Calculated properties

Task: estimate the r2SCAN result for AgCaSeF in #129.
Answer: average volume per atom 18.4 Å³ per atom

Q: What does r2SCAN give for Rh7La3Sb4 in #12?
A: The average volume per atom is 20.3 Å³ per atom.

Q: What does r2SCAN give for AgP3O9 in #20?
A: The average volume per atom is 12.2 Å³ per atom.

Q: What does r2SCAN give for Sc3Ge7 in #65?
A: The average volume per atom is 18.1 Å³ per atom.

Q: What does r2SCAN give for InZn2Sc8 in #12?
A: The average volume per atom is 22.0 Å³ per atom.

Q: What does r2SCAN give for CuPt6CaB2 in #191?
A: The average volume per atom is 14.6 Å³ per atom.

Task: estimate the r²SCAN+U result for CrNaF6 in #2.
Answer: average volume per atom 13.6 Å³ per atom

Q: What does r2SCAN give for Ga2PtSrSi in #44?
A: The average volume per atom is 19.3 Å³ per atom.

Q: What does r2SCAN give for ZnMg6Sr2 in #12?
A: The average volume per atom is 27.6 Å³ per atom.

Task: estimate the r²SCAN+rVV10 result for C8H6ClN2S2 in P21.
Answer: average volume per atom 11.6 Å³ per atom

Q: What does r²SCAN+U give for Mn4AgO8 in #12?
A: The average volume per atom is 12.8 Å³ per atom.

Task: estimate the r2SCAN result for ordered Ta0.5Nb0.5Ge2 in #12.
Answer: average volume per atom 16.2 Å³ per atom

Task: estimate the r2SCAN result for Rh5CrSc6 in #71.
Answer: average volume per atom 16.9 Å³ per atom

Q: What does r2SCAN give for In6AuPd5 in #65?
A: The average volume per atom is 17.8 Å³ per atom.

Task: estimate the r²SCAN+rVV10 result for LaLiRb2Br6 in #14.
Answer: average volume per atom 33.5 Å³ per atom

Task: estimate the r2SCAN result for CrYS3 in #62.
Answer: average volume per atom 19.1 Å³ per atom